First-principles data

Crystal, Symmetry, Method, Result
LaYRu, I4mm, r2SCAN+rVV10, unscreened free-electron (Drude) plasma energy 2.43 eV; lowest bulk plasmon energy 11.64 eV; solar absorptance α_s (opaque) 43 %; visible light transmission (VLT) through a 10 nm film 25 %; spectral width of the indefinite-permittivity range 0.00 eV; average interband contribution to Im(ε) in the 800–2500 nm range 41
PtTe, Cmcm, r2SCAN, elastic stiffness constant C44 66.1 GPa; elastic stiffness constant C55 36.4 GPa; elastic stiffness constant C66 18.8 GPa
Ba3Pt4Ga2, C2/m, r2SCAN, average interband contribution to Im(ε) in the 800–2500 nm range 26
Ag4SbTe, P4/mmm, r2SCAN, computed energy band gap 0.00 eV